DFT results

With LAK with a full core hole on r²SCAN geometries, we obtain for an O atom (neighbours Ga at 1.88 Å (which has 4 O), Ga at 2.00 Å (3 O), Zn at 2.08 Å (4 O), Zn at 2.30 Å (4 O); 2.47 Å from the defect) at an O vacancy (charge 0; the missing O was bonded to 2 Ga and 2 Zn; nearest metals Ga at 1.5 Å, Zn at 1.8 Å, Zn at 1.9 Å, Ga at 2.4 Å and Zn at 3.5 Å) in a-InGaZnO4 (cooling rate 3 K/ps) (remark: such values missed their lab check; a learned potential made the glass) an O K-edge NEXAFS onset shift referenced to the same atom without the defect of -0.03 eV and a defect-induced shift of the same atom's O K-edge absorption centroid of -0.41 eV.
Calculations on the homogeneous gas reaction AlCl3 + SiH3 → AlCl2 + SiH3Cl (abstraction route) with ωB97X-D3(BJ) yield a 298 K reaction entropy at 1 bar of 10.2 J/(mol K) and a ΔZPE of reaction of 7.7 kJ/mol.
Calculations on a single vacancy in C [Fd-3m, no. 227] (M_tot = 3 μ_B at q = -1, M_tot = 2 μ_B at q = -2) with DD-r²SCAN (remark: such values missed their lab check) yield a vertical emission energy for radiative electron capture at charge state -1 of 0.49 eV, a vertical absorption energy for exciting an electron from the defect at charge -2 to the conduction band of 0.70 eV, a vertical emission energy for radiative hole capture at charge state -2 of 4.89 eV and a vertical absorption energy for exciting a valence band electron to the defect at charge -1 of 5.09 eV.
Calculations on one Cl atom on unsupported defective graphene (single C vacancy) (at the landing position) with r²SCAN+rVV10 yield a distance from the midplane of the sheet of 2.05 Å, a QTAIM charge of Cl of -0.18 e, a magnetic moment in the PAW sphere of Cl of 0.00 μB, a nearest-neighbor distance from guest Cl to sheet C of 1.72 Å, a maximum displacement magnitude u_max among sheet atoms of 1.05 Å and a net spin magnetisation of 1 μB.
Calculations on the decomposition of adsorbed Ta(NH2)Cl2 to adsorbed Ta(NH)Cl2 and adsorbed H on the nitrogen-terminated (10-11) face of ε-TaN with rev-vdW-DF2 yield a r(N···H) of the scissile bond in the transition structure of 1.33 Å, an absolute value of the transition-state imaginary frequency, frozen slab of 1177 cm⁻¹, a Q_ads^TS (Bader, net) of -0.34 e and a ZPVE correction to the forward barrier height of -0.20 eV.
With PBEsol on HSE06 geometries, we obtain for a Ti dopant on a Hf site paired with a vacant O site in monoclinic HfO2 (charge 0, spin 1, on the O site with 3 Hf at a mean 2.08 Å, about C1 symmetry, nucleus: Hf with 7 O at 2.06 to 2.26 Å, 3.33 Å from the atom with the most spin) a N↑ − N↓ in the atom's Voronoi cell of 0.016 electrons.
With PBE0-D3(BJ), we obtain for gaseous Ru(dmap)3 (dmap: 1-dimethylamino-2-propoxo) a shortest Ru-O bond length (center to ligand) of 1.952 Å, a longest Ru–O distance from central atom to ligand of 2.022 Å, a shortest Ru-N bond length (center to ligand) of 2.188 Å, a longest Ru–N distance from central atom to ligand of 2.300 Å, an intrinsic atomic orbital (IAO) charge of the central Ru atom of 1.06 e and a q(Ru) of the central atom from Bader analysis of 1.43 e.
With rev-vdW-DF2, we obtain for Si-terminated tetragonal MoSi2(112) with one Mo atom 5.0 Å below the surface replaced by Ir a height h of Ir above the top atoms of the bare surface of -5.03 Å, a Δr(Ir) relative to the lattice site of 0.01 Å, an Ir–Si nearest-neighbour distance of 2.61 Å, an Ir–Mo nearest-neighbour distance of 3.15 Å, a Bader net atomic charge Q(Ir) of -1.17 e and a maximum host-atom displacement of 0.21 Å.
Calculations on adsorption structure of XeF2 on bare, non-hydroxylated α-Al2O3(0001) (coverage 0.73 per nm², reacted: split into Xe (on Al) and 2 × F (on Al), 2 Xe-F bonds opened) with RPBE-D3//r²SCAN+rVV10 (remark: not checked against measurements; other products may be lower) yield a ΔE_ads, reactive, from the gas phase (exothermic < 0) of -4.11 eV.
With CCSD(T)//PBE0-D3(BJ), we obtain for the gas-phase reaction Co(SiCl3)(CO)4 → Co(SiCl3)(CO)3 + CO (remark: a ground state's spin is unsure; a large T1 diagnostic) a bond-breaking enthalpy at 298 K of 149.4 kJ/mol.
Calculations on the reactant complex of the gas-phase reaction Ru(chd)(CO)2 + Si(OH)2(OSiH3)2 → RuH(OSi(OH)(OSiH3)2)(chd)(CO)2 (singlet; second reactant: a molecular model of a geminal silanol; surface modeled: silica; chd: 1,3-cyclohexadiene) with ωB97M-V//ωB97X-D3(BJ) (remark: not checked against measurements) yield a H − H(separated reactants) at 298 K of -129.3 kJ/mol.
Calculations on interstitial Si in diamond cubic Si [Fd-3m] (charge -1, spin 1/2, about C2v symmetry, nucleus: Si with 4 Si at 2.35 to 2.37 Å, 5.25 Å from the atom with the most spin, mean of 4 alike) with DD-PBE0 on HSE06 geometries (remark: probably depends on the cell's size; sensitive to the k-mesh) yield a N↑ − N↓ in the atom's Voronoi cell of 0.016 electrons.
Calculations on O vacancy in amorphous In–Ga–Zn–O with a cation ratio In:Ga:Zn of 1:3:6 (independent structural model 1 with 154 atoms) with DD-PBE0 (remark: a learned potential made the glass; not checked against measurements) yield an EC − ε(+2/0) with each charge state at its lowest-energy site of 0.57 eV.
With dielectric-dependent range-separated hybrid r²SCAN, we obtain for P_Se point defect in suspended monolayer 1T-SnSe2 (remark: the defect holds the carrier little better than the perfect sheet does; the same atoms are lower as another defect; such values missed their lab check) a (2+/+) defect level above the top of the valence band of 0.25 eV, a (2+/+) defect level below the bottom of the conduction band of 2.11 eV and a position of the +2/+1 defect transition level relative to E_vac of -6.80 eV.
Calculations on CH2CCH(ads) → CHCCH(ads) + H(ads) on Si-terminated IrSi(011) (axes b < a < c) with harmonic transition-state theory on RPBE//rev-vdW-DF2 yield a 200 °C forward rate constant, log10(k/s⁻¹) of 2.7, a 300 °C forward rate constant, log10(k/s⁻¹) of 4.6, a 400 °C forward rate constant, log10(k/s⁻¹) of 5.9 and a log10 of the reverse rate coefficient in s⁻¹ per surface site at 300 °C, for unit coverages of the reacting species of 6.0.
Calculations on an O atom (bonded to 1 In and 4 Zn at 1.96 to 2.44 Å) in non-crystalline In-Zn oxide of metal composition In:Zn = 1:3 (defect-free quenched configuration #2) with LAK on r²SCAN geometries (remark: such values missed their lab check; a learned potential made the glass) yield a ¹⁷O NMR quadrupolar coupling parameter C_Q of -1.77 MHz.